Simulation summary

gamma-magnesium orthogermanate, Al atom occupying a Ge lattice site, optimal growth conditions for forming the defect / r²SCAN with HSE06 band edges (remark: further charges may be stable) / E_f(q = 0, EF = E_VBM): 1.66 eV
Ba2ZnN2 [I4/mmm], interstitial H, in the growth that favours it most / r²SCAN with HSE06 band edges / E_f(q = +1, EF = E_VBM): -0.50 eV
Y2WO6 [P212121], W on Y's site, site 4a at 0.02 0.1 0.47, in the growth that favours it most / r²SCAN with HSE06 band edges / E_f(q = +3, EF = E_VBM): -8.96 eV / E_f(q = +2, EF = E_VBM): -5.57 eV / E_f(q = +1, EF = E_VBM): -1.85 eV / E_f(q = 0, EF = E_VBM): 2.20 eV / E_f(q = -1, EF = E_VBM): 6.51 eV / E_f(q = -2, EF = E_VBM): 10.88 eV
Ba2HfO4 [I4/mmm], Nb on Hf's site, in the growth that favours it most / r²SCAN with HSE06 band edges / E_f(q = +1, EF = E_VBM): -3.75 eV / E_f(q = 0, EF = E_VBM): 0.24 eV / E_f(q = -1, EF = E_VBM): 4.75 eV / E_f(q = -2, EF = E_VBM): 9.59 eV
MgN5O2P3Sr [P21/c, monoclinic], antisite O on the N sublattice, 4e site at (0.32, 0.02, 0.7), most favorable growth conditions for the defect / r²SCAN with HSE06 band edges / E_f(q = +1, EF = E_VBM): -1.43 eV
Li2GeO3 [Cmc21], Sb on Ge's site, in the growth that favours it most / r²SCAN with HSE06 band edges (remark: further charges may be stable) / E_f(q = +1, EF = E_VBM): -1.67 eV / E_f(q = 0, EF = E_VBM): 2.00 eV / E_f(q = -1, EF = E_VBM): 5.55 eV
Sc2TeO6 (scandium tellurate) [P42/mnm, tetragonal], native Sc interstitial, optimal growth conditions for forming the defect / r²SCAN with HSE06 band edges / E_f(q = +2, EF = E_VBM): 0.38 eV / E_f(q = +1, EF = E_VBM): 2.38 eV
GaNbO4 [C2/m], Cl on O's site, site 4i at 0.14 0 0.02, in the growth that favours it most / r²SCAN with HSE06 band edges / E_f(q = +1, EF = E_VBM): -2.19 eV / E_f(q = 0, EF = E_VBM): 1.99 eV
Hf3O8Si [I-42m, tetragonal], antisite Hf on the Si sublattice, optimal growth conditions for forming the defect / r²SCAN with HSE06 band edges (remark: further charges may be stable) / E_f(q = 0, EF = E_VBM): 0.55 eV
stibnite diantimony trisulfide [Pnma, orthorhombic], Cr atom occupying a Sb lattice site, Wyckoff position 4c at (0.35, 0.25, 0.97), growth conditions giving the defect its lowest formation energy / r²SCAN+rVV10 with HSE06 band edges / E_f(q = 0, EF = E_VBM): 0.86 eV / E_f(q = -1, EF = E_VBM): 2.23 eV
F2La2OSe [R-3m, rhombohedral], antisite F on the O sublattice, optimal growth conditions for forming the defect / r²SCAN with HSE06 band edges / E_f(q = +1, EF = E_VBM): -2.67 eV
V2O5 [Cc], Er on V's site, site 4a at 0 0.13 0, in the growth that favours it most / r²SCAN with HSE06 band edges / E_f(q = +4, EF = E_VBM): -1.65 eV / E_f(q = +3, EF = E_VBM): -0.83 eV
Bi6O12Se [R-3, rhombohedral], Sn atom occupying a Bi lattice site, chemical potentials set by the host's decomposition products / r²SCAN with HSE06 band edges / E_f(q = +1, EF = E_VBM): -0.23 eV
rhombohedral yttrium oxide fluoride [R-3m, rhombohedral], Gd atom occupying an Y lattice site, optimal growth conditions for forming the defect / r²SCAN with HSE06 band edges (remark: further charges may be stable) / E_f(q = 0, EF = E_VBM): 0.03 eV / E_f(q = -1, EF = E_VBM): 6.20 eV
hexagonal lanthanum sesquioxide, W atom occupying a La lattice site, optimal growth conditions for forming the defect / r²SCAN with HSE06 band edges (remark: further charges may be stable) / E_f(q = +3, EF = E_VBM): -7.35 eV / E_f(q = +2, EF = E_VBM): -3.95 eV / E_f(q = +1, EF = E_VBM): -0.23 eV / E_f(q = 0, EF = E_VBM): 3.41 eV / E_f(q = -1, EF = E_VBM): 7.66 eV / E_f(q = -2, EF = E_VBM): 12.08 eV
rocksalt baria [Fm-3m, cubic], Co atom occupying a Ba lattice site, optimal growth conditions for forming the defect / r²SCAN with HSE06 band edges (remark: further charges may be stable) / E_f(q = +3, EF = E_VBM): -0.87 eV / E_f(q = +1, EF = E_VBM): 0.04 eV
wurtzite-derived Mg2N3Sb [Cmc21, orthorhombic], native N interstitial, chemical potentials set by the host's decomposition products / r²SCAN with HSE06 band edges (remark: further charges may be stable) / E_f(q = +3, EF = E_VBM): 0.86 eV / E_f(q = +2, EF = E_VBM): 1.52 eV
CuLa3O2S3 [Pnma, orthorhombic], antisite O on the S sublattice, Wyckoff position 4c at (0.09, 0.25, 0.43), growth conditions giving the defect its lowest formation energy / r²SCAN with HSE06 band edges / E_f(q = 0, EF = E_VBM): 0.90 eV
scheelite lutetium orthoniobate [I41/a, tetragonal], Cl atom occupying an O lattice site, optimal growth conditions for forming the defect / r²SCAN with HSE06 band edges / E_f(q = +1, EF = E_VBM): -1.53 eV
Ag2GaInSe4 [I-4, tetragonal], Mn atom occupying a Ga lattice site, optimal growth conditions for forming the defect / r²SCAN+rVV10 with HSE06 band edges (remark: further charges may be stable) / E_f(q = 0, EF = E_VBM): 0.56 eV / E_f(q = -1, EF = E_VBM): 1.13 eV
cubic trihafnium tetranitride, Zr atom occupying a Hf lattice site, chemical potentials set by the host's decomposition products / r²SCAN with HSE06 band edges / E_f(q = 0, EF = E_VBM): 0.58 eV
In6O12W [R-3, rhombohedral], Cr atom occupying an In lattice site, optimal growth conditions for forming the defect / r²SCAN with HSE06 band edges / E_f(q = 0, EF = E_VBM): 0.81 eV
Cd2HgO3 [R-3m, rhombohedral], vacancy on the O sublattice, 3b lattice site, (x, y, z) = (0, 0, 0.5), host decomposition phases as chemical reservoirs / r²SCAN with HSE06 band edges (remark: further charges may be stable) / E_f(q = +1, EF = E_VBM): 0.14 eV
tetragonal BiOCl [P4/nmm], V on Bi's site, in the growth that favours it most / r²SCAN+rVV10 with HSE06 band edges / E_f(q = +1, EF = E_VBM): -0.49 eV